Simulation summary

Task: estimate the DFT-r2SCAN result for Na₂SiBrI₅ (I4mm).
Answer: mean electron mass 0.35 electron masses

Q: What does WC give for Sr2ScNbO6 (Pmm2)?
A: The mean electron mass is 0.96 electron masses.

Q: What does rVV10 give for YLaO₃ (P3̄m1) ((0001) in-plane biaxial strain of +3%)?
A: The calculated band gap is 3.74 eV.

Task: estimate the r2SCAN+D3(BJ) result for Mo₂WNbS₈ (Pmm2).
Answer: longest distance from W to its first shell of neighbours 2.411 Å

Task: estimate the DFT-HSE06 result for InGa3Se4 (P3m1).
Answer: calculated smallest direct gap 1.213 eV

Task: estimate the DFT (LDA) result for Pd (Fm3̄m).
Answer: bulk modulus 234 GPa
Measurements on it find a bulk modulus of 189 GPa (fcc).

Q: What does DFT-PBEsol give for kesterite SnZnCu₂Se₄ (I4̄) ((001) in-plane biaxial strain of -0.75%) (remark: doubtful)?
A: The mean in-plane stress, positive in tension is -0.543 GPa.

Q: What does DFT-PBEsol give for Ti₂SrBaO₆ (P4/mmm) (uniaxially strained by -0.8% along [110])?
A: The mean electron mass is 0.56 electron masses.